Computed values

[r²SCAN + Boltzmann transport with a constant mean free path] intermetallic YMgAg (#189), after r2SCAN structural relaxation (remark: this method missed its lab check; so anisotropic that a polycrystal's value can lie far from the mean): 1/(e·abs(mean RH)) at 295 K = 2.19 ×10²² cm⁻³, ratio of Hall mobility to mean free path (in nm) at 295 K = 1.92 cm2/V·s
[HSE06+D3(BJ)//r²SCAN+rVV10] Rh/GaAs(110) (single adatom, bare surface) (remark: the same calculation in r2SCAN+rVV10 missed its lab check on metal adatoms; it lies within the top layers, so is no ordinary adatom): Ead, free-atom reference (negative for exothermic adsorption) = -4.177 eV
[rev-vdW-DF2] Ru(CO)5 adsorbed on Ru(0001) with an H precoverage of 10.1 nm⁻², simulation cell of 1.59 nm² in the surface plane (remark: a ligand is bound by another atom than usual; an adsorbed state may be short-lived; it may split as it lands; the search may have missed a lower arrangement of the layer): shortest bond from adsorbate Ru to surface Ru = 2.62 angstrom, smallest bond length between C of the adsorbate and Ru of the surface = 2.03 angstrom, smallest bond length between O of the adsorbate and Ru of the surface = 2.21 angstrom, Ru–O bond length in the adsorbate = 2.32 angstrom, r_max(C–O), adsorbate-internal bonds = 1.25 angstrom, r_max(Ru–C), adsorbate-internal bonds = 2.30 angstrom
[transition-state theory on HSE06-D3(BJ)//r²SCAN+rVV10] a-SiO2 slab with 4.1 surface OH per nm², reaction [C2H3O2]* + HfI4 → I* + [C2H3O2]HfI3 at a full inhibitor layer of acetic acid (bound by AcOH + OH* → C2H3O2* + H2O; 3.4 per nm²), 1.45 nm² slab cell, gas phase at 10 Pa (remark: not checked against measurements; one patch of a glass that a learned potential made; the slab has a lower form; with estimated vibrations): decadic logarithm of the rate coefficient in s⁻¹ for reaction out of the adsorbed state at 250 °C = -7.3
[r²SCAN+rVV10] a 2-atom Au cluster on bare WC(0001), ending in W, lowest heaped or upright form: d_min(Au-Au) in the cluster = 2.50 angstrom, minimum distance to surface W atoms = 2.69 angstrom, qB(cluster) = -0.73 e, sum of the Hirshfeld spin moments of the cluster atoms = 0.0 μB, binding energy of the cluster to the surface, relative to the free cluster in the same frozen geometry (positive if bound) = 3.86 eV
[r²SCAN+rVV10] wurtzite AlN with Ga on 50% of the cation sites, stress-free, one quasi-random Al24Ga24N48 cell, single domain (remark: not checked against measurements): piezoelectric modulus e33 = 1.08 C/m², piezoelectric modulus e31 = -0.51 C/m², piezoelectric modulus e15 = -0.33 C/m², e31,f piezoelectric coefficient of a substrate-clamped film = -0.78 C/m²
[r²SCAN on r²SCAN+rVV10 geometries] bare amorphous InGaZnO4, F atom (bonded to Si, and to Zn of the surface) of intact adsorbed SiF4, coverage 0.86 per nm² (remark: one small patch, and a learned potential made the glass): net Bader charge of the fluorine atom in the ground state = -0.81 e, final-state Bader charge of F, including the core-hole charge = -0.03 e, gain in QTAIM electron population of the adsorbate due to the core hole (exaggerates the charge transfer) = 0.20
[HSE06] sapphire (alumina), Mg-on-Al substitution, charge +1, spin 1, about C1 symmetry, nucleus: O with 3 Al at 1.84 to 1.92 Å and 1 Mg at 1.96 Å, 4.25 Å from the atom with the most spin (remark: the sign means little, as η is near 1): nuclear quadrupole coupling constant of ¹⁷O = 1.90 MHz, quadrupole asymmetry parameter = 0.96
[r²SCAN+rVV10 with HSE06 band edges + a hydrogenic model with r²SCAN's band mass] tetragonal tin monoxide, Ta-on-Sn substitution, dopant-favourable growth limit, (Δμ_Ta, Δμ_Sn) = (-3.77, 0) eV with respect to the elements (remark: an unsure finite-size correction; not checked against measurements): formation energy at the VBM for charge state 0 = 3.66 eV
[one-shot HSE06 on r²SCAN+rVV10 orbitals and geometries] a free-standing (001) film of 8 cation layers cut from polar orthorhombic (Pca21) HfO2, polar axis c, with 1 × (F⁻ added on the positive face and O replaced by F on the negative face) per 26 Å² cell (remark: not checked against measurements; the k-mesh can miss a band edge): ionization energy at the positive polar face = 7.40 eV, ionization energy of the negative polar surface = 8.16 eV, EA (positive polar face) = 2.02 eV, electron affinity (negative polarization face) = 2.78 eV, computed electronic band gap (counting any surface states) = 5.4 eV
[RPBE//rev-vdW-DF2] dissociation of adsorbed MoOCl4 into adsorbed MoOCl3 and Cl on Cl-precovered Mo(110) (5.3 Cl atoms per nm²), simulation cell of 1.12 nm² in the surface plane (remark: the layer rearranges into a higher form than its reference, and a lower one may exist): apparent activation energy relative to the gas-phase reactant = -1.42 eV
[r²SCAN+rVV10] a-MoO3 with 4.1 OH/nm² (Mo native oxide model), reaction O-H* + MoCl5 → O-MoCl4* + HCl at a full inhibitor layer of 3-hexyne (bound by hexyne + H* → C6H11*; 2.7 per nm²), lateral cell area: 1.46 nm² (remark: not checked against measurements; one patch of a glass that a learned potential made; the separated products may be too high): reaction energy between isolated reactants and isolated products = 0.27 eV
[r²SCAN+rVV10] bixbyite-type In2O3(111) with 6.8 HF per nm² adsorbed on the clean surface, lateral cell area of 1.78 nm² (remark: a rebuilt layer, which a real surface needn't reach): Q_Bader (mean) of added F bound to 2 In = -0.79 e, mean F-In bond length for added F bonded to 2 In = 2.226 angstrom
[PBEsol + Landauer transport] Si_Ni substitution at the Σ3 (112)[1-10] STGB in CsCl-type NiAl, solute coverage 1.24 atoms/nm² (remark: the same calculation in r2SCAN missed its lab check on pure metals' clean boundaries; may not be converged): segregation-induced change in GB specific resistance = 0.071 fΩ m², specific resistance (resistance × area) = 0.352 fΩ m², mean electron reflectance = 27.0 %, conductance per area from the Landauer formula = 0.7671 ×10¹⁵ S/m²
[B2GP-PLYP-D3(BJ)//ωB97X-D3(BJ)] gas-phase dissociative ionization e⁻ + Ru(MeCp) → Ru + MeCp⁺ + 2 e⁻ (remark: not checked against measurements; an atom's spin-orbit lowering may be too small; a ground state's spin is unsure): thermochemical threshold at 0 K = 11.29 eV
[PBEsol] copper (#225), substitutional Sb on the Cu site at the 1/2⟨110⟩ 60° dislocation, slip vector 1/2⟨110⟩ on (111), line sense along ⟨110⟩, one defect per 7.6 Å of dislocation length (remark: the same calculation in r2SCAN missed its lab check): dislocation binding energy Eb (Eb > 0 means attraction) = 0.49 eV
[ωB97X-D3(BJ)] TS for the abstraction NbBr5 + CH3 → NbBr4 + CH3Br in the gas phase, doublet-state reaction: breaking Nb–Br bond length = 2.45 angstrom, Mayer bond order for the Nb-Br bond being cleaved = 1.12, forming C–Br bond length = 2.70 angstrom, forming-bond C-Br Mayer BO = 0.20
[CCSD(T)//PBE0-D3(BJ)] gas-phase reaction ZnH(OEt) → ZnH2 + MeCHO (remark: not checked against measurements): enthalpy of reaction at 298 K = 113.9 kJ/mol
[transition-state theory on HSE06-D3(BJ)//r²SCAN+rVV10] Cl/Si(001)-(2×1), Cl-covered everywhere but the reaction site, reaction SiH4(g) → SiH3* + H* (dissociative adsorption) at the two atoms of one dimer (bare Si and bare Si), 2.36 nm² slab cell (remark: r2SCAN+rVV10 missed its lab check on barriers): log10 of the reaction rate per free site in s⁻¹ from the gas at 1 Torr and 800 °C = 4.5, log10 of the reaction rate per free site in s⁻¹ from the gas at 1 Torr and 1000 °C = 4.3, log10 k (s⁻¹) for barrier crossing from the adsorbed state, 400 °C = 10.5, log10 k (s⁻¹) for barrier crossing from the adsorbed state, 600 °C = 10.9, log10 k (s⁻¹) for barrier crossing from the adsorbed state, 800 °C = 11.2, log10 k (s⁻¹) for barrier crossing from the adsorbed state, 1000 °C = 11.4
[r²SCAN] amorphous mixed oxide of indium, gallium and zinc in the atomic proportions 4:2:3, O atom (neighbours Zn at 1.99 Å (which has 5 O), In at 2.01 Å (4 O), In at 2.07 Å (5 O); 2.66 Å from the defect) at an O vacancy holding one H (charge +1; as H on metal; the missing O was bonded to 2 In and 1 Ga; nearest metals Ga at 1.6 Å, In at 2.1 Å, In at 2.9 Å, In at 3.1 Å and Ga at 3.2 Å) (remark: not checked against measurements; a learned potential made the glass; without the cell's charged background, about 0.2 eV higher per unit of positive charge; with the core hole its sign may differ): initial-state O 1s binding energy relative to the average for oxygen in the defect-free film = -0.35 eV, initial-state contribution to the O 1s binding energy shift, referenced to the same atom with no defect present = -0.58 eV
[r²SCAN] m-zirconia, complex formed by a N-on-O substitution and a Si-on-Zr substitution, charge +3, on the O site with 3 Zr at 2.05 to 2.16 Å, atom: N with 2 O at 1.41 to 1.45 Å, 1 Si at 1.82 Å and 1 Zr at 2.57 Å, part of the defect: net Bader charge on N in the ground state = -0.37 e
[r²SCAN with HSE06 band edges] fluorite calcium fluoride, Ge-on-Ca substitution (remark: a charge may not be stable; a further charge may be stable): lowest thermodynamically stable charge state = -4 e
[CCSD(T)//ωB97X-D3(BJ)] electron-impact fragmentation of IrF2(NH2) gas into the cation IrF(NH2)⁺ and the atomic anion F⁻ (remark: not checked against measurements): thermochemical threshold at 0 K = 9.55 eV
[r²SCAN+rVV10] adsorbed MoCl5 on a-Si2N2O with coverages of 1.7 nm⁻² NH2, 3.4 nm⁻² OH and 3.4 nm⁻² NH, undissociated, 0.85 molecules/nm² (remark: one small patch, and a learned potential made the glass; the surface is metastable, as it has a lower form; a bond of the surface opens): surface deformation energy = 3.89 eV, adsorbate distortion energy = 1.61 eV, adsorbate-surface interaction energy E_int at the adsorbed geometry = -6.97 eV, non-local dispersion part of the adsorption energy = -0.50 eV, change in vibrational zero-point energy (ZPE) due to adsorption = 0.02 eV, top harmonic vibrational wavenumber of the adsorbate = 392 cm^-1
[r²SCAN] Cu on the Co site at the Σ11 (113)[1-10] symmetric tilt grain boundary in fluorite CoSi2, one solute per 0.94 nm² of GB, occupying the Co site that is most compressed (remark: not checked against measurements): bulk-to-segregation-site energy difference for the solute, substitutional in bulk CoSi2 as reference (negative = exothermic segregation) = 0.66 eV
[PBE0-D3(BJ)/SMD//B3LYP-D4 with no outer waters] [In(H2O)6]³⁺ + C2H3O2⁻ ⇌ [In(C2H3O2)(H2O)5]²⁺ + H2O in water, ligand, in any protonation state: acetate (remark: the same calculation in ωB97M-V/SMD missed its lab check; the method's mean absolute error on like measurements is 8.8 log units): base-10 logarithm of the binding constant K at 25 °C = 13.3
[r²SCAN] bixbyite yttrium oxide, La-on-Y substitution, at the 8a Wyckoff position with 6 O nearest neighbours, average distance 2.28 Å: nearest-neighbor La-O distance (charge state -1) = 2.40 angstrom, La displacement from the ideal lattice site, charge state -1 = 0.17 angstrom
[harmonic transition-state theory on r²SCAN+rVV10//rev-vdW-DF2] the reaction SiHCH3* → SiCH3* + H* on Co(0001) (remark: the same calculation in rev-vdW-DF2 missed its lab check on barriers): 200 °C forward rate constant, log10(k/s⁻¹) = 12.8, 300 °C forward rate constant, log10(k/s⁻¹) = 12.8, 400 °C forward rate constant, log10(k/s⁻¹) = 12.8, log10 kb (s⁻¹ per site, unit coverages) at 300 °C = 11.1
[B2GP-PLYP-D3(BJ)//ωB97X-D3(BJ)] Ba(OH)⁻ formation through loss of neutral OH in DEA to gaseous Ba(OH)2 (remark: not checked against measurements): thermochemical threshold at 0 K = 3.82 eV
[r²SCAN] amorphous mixed oxide of indium, gallium and zinc in the atomic proportions 1:3:2, O atom (bonded to 1 In, 1 Ga and 1 Zn; 3.12 Å from the defect) at an O vacancy (charge +2; the missing O was bonded to 2 In, 1 Ga and 1 Zn; nearest metals Ga at 2.1 Å, In at 2.3 Å, Zn at 2.5 Å, In at 2.7 Å and Ga at 3.6 Å) (remark: not checked against measurements; a learned potential made the glass; includes a lasting rearrangement of the glass; without the cell's charged background, about 0.2 eV higher per unit of positive charge; with the core hole its sign may differ): initial-state O 1s binding energy relative to the average for oxygen in the defect-free film = 0.15 eV, initial-state contribution to the O 1s binding energy shift, referenced to the same atom with no defect present = 0.13 eV
[B2GP-PLYP-D3(BJ)//ωB97X-D3(BJ)] gas-phase ion-pair formation e⁻ + AgCl(CNMe) → Ag(CNMe)⁺ + Cl⁻ + e⁻, CNMe: methyl isocyanide (remark: not checked against measurements): thermochemical threshold at 0 K = 6.43 eV
[LAK] beta1-PdZn (remark: not checked against measurements): Fermi surface area (both spin channels included) = 28.0 Å⁻², average Fermi velocity = 12.4 ×10⁵ m/s, electronic density of states at the Fermi energy, N(EF) = 0.204 states/(eV atom)